DFT results

Task: estimate the r2SCAN result for Ag2MnSbS4 (Pmn21, #31).
Answer: computed band gap 0.00 eV

Task: estimate the r2SCAN result for Sc2ZrPd4Ge4 (Immm, #71).
Answer: volume 17.0 Å³ per atom

Q: What does r2SCAN give for Gd2W3O12 (Pbcn)?
A: The nearest neighbours (W–O) is 1.77 Å and the nearest neighbours (Gd–O) is 2.27 Å.

Q: What does r2SCAN+U shifted to the HSE06 gap give for K3FeV2O8 (P-3m1)?
A: The refractive index at 589 nm (across c) is 2.01 and the refractive index at 589 nm (along c) is 2.06.

Task: estimate the r2SCAN result for SrAlSi (P63/mmc, #194).
Answer: colour CIELAB (L*) 67, colour CIELAB (a*) -7, colour CIELAB (b*) -3 and colour CIELAB (C*) 7

Task: estimate the r2SCAN result for BaSrRh2Sn2 (P4mm, #99).
Answer: states at the Fermi level per eV per atom of its element (Ba 5d) 0.90, states at the Fermi level per eV per atom of its element (Sr 4d) 0.77, states at the Fermi level per eV per atom of its element (Rh 4d) 0.99, states at the Fermi level per eV per atom of its element (Sn 5s) 0.023 and states at the Fermi level per eV per atom of its element (Sn 5p) 0.64

Q: What does r2SCAN give for Sr6Ag3Fe5O10Se4 (C222, #21)?
A: The states at the Fermi level is 0.31 per eV per atom.

Task: estimate the r2SCAN result for TiZnAl (Imma, #74).
Answer: Curie Weiss temperature 295 K

Task: estimate the HSE06 result for Cs2PdI2Br4 (I4/mmm, #139).
Answer: computed band gap 1.21 eV

Task: estimate the r2SCAN result for TaNb6 (I4/mmm).
Answer: absorption of a small sphere in water (400 to 700 nm) 13 μm²/μm³ and absorption of a small sphere in water (700 to 1350 nm) 4.5 μm²/μm³

Q: What does r2SCAN+rVV10 give for Rb2InP2S7 (C2/m)?
A: The electrons per atom (filled shells, S 3p) is 4.6 and the band centre from the valence band top (filled shells, S 3p) is -2.12 eV.

Task: estimate the r2SCAN+U result for tavorite LiFe(SO4)F.
Answer: hole mass (along a) 42 m_e

Q: What does r2SCAN give for CaAu2Al4Si (P4/nmm, #129)?
A: The interband ε2 (0.5 eV) is 69, the interband ε2 (0.75 eV) is 47, the interband ε2 (1 eV) is 25, the interband ε2 (1.25 eV) is 18, the interband ε2 (1.5 eV) is 13 and the interband ε2 (2 eV) is 14.

Task: estimate the r2SCAN result for Hf6Zn5Al (Immm, #71).
Answer: mean Bader charge (Hf) 0.98 e, mean Bader charge (Zn) -1.00 e and mean Bader charge (Al) -0.91 e

Task: estimate the r2SCAN result for Zr2AgZn2 (P4/mbm, #127).
Answer: shear modulus 52.4 GPa, Young's modulus 137 GPa, Poisson ratio 0.30, density 7.63 g/cm³, hydrostatic bulk modulus 115 GPa and universal anisotropy index 1.7

Q: What does r2SCAN give for Sc3Pd4 (R-3, #148)?
A: The interband ε2 (3 eV) is 11 and the interband ε2 (5 eV) is 11.